Simulation summary

With r²SCAN+rVV10, we obtain for the reaction Hf-N-H* + TiCl4 → Hf-N-TiCl3* + HCl (next cycle's ligand exchange; following N-H* + HfCl4 → N-HfCl3* + HCl and then N-HfCl3* + NH3 → N-HfCl2(NH2)* + HCl and then N-HfCl2(NH2)* + NH3 → N-HfCl(NH2)2* + HCl and then N-HfCl(NH2)2* + NH3 → N-Hf(NH2)3* + HCl; the grafted Hf is bonded to one N and two NH2 of the surface) on β-phase Si3N4(0001) with surface group densities of 6.0 nm⁻² (NH2) and 6.0 nm⁻² (NH) (1.50 nm² surface cell) a formed Ti-N bond length in the final state (FS) of 1.85 Å.